Calculated properties

MACE-MPA-0 (machine-learned potential) predicts that Cr2SeTe [Amm2] (-0.75% biaxial strain in the (100) plane) has a volume of 21 Å³/atom.